Crystal, Space group, System, Theory, Substitution energy E_sub [eV]
orthorhombic La₅Si₂Sb, #69, "Ge_Si, 1-in-8 replacement", PET-OMAD-S (machine-learned potential), -0.3